With GGA-PBE, we obtain for copper germanium selenide [Pm, No. 6] a magnetic moment of 0.0 Bohr magnetons per atom.